Calculated properties

With rev-vdW-DF2, we obtain for AgZn₅ (Cmmm, #65) a DOS near E_F (about ±0.2 eV) of 0.296 states/eV per atom. With OFR2, we obtain for ScTiPd₆ (P4/mmm, #123) (-2% biaxial strain in the (001) plane) (remark: doubtful) a DOS near E_F (about ±0.2 eV) of 0.428 states/eV per atom.